AlHCl(a) → AlH(a) + Cl(a) on the Mo(110) facet / harmonic transition-state theory on optB88-vdW//rev-vdW-DF2 (remark: the same calculation in rev-vdW-DF2 missed its lab check on barriers; further bonds break past the saddle) / log10(k_f/s⁻¹) at 200 °C: 8.2 / log10(k_f/s⁻¹) at 300 °C: 8.8 / log10(k_f/s⁻¹) at 400 °C: 9.3 / log10 of the reverse rate constant in s⁻¹ at 300 °C, per site at unit coverages: 8.3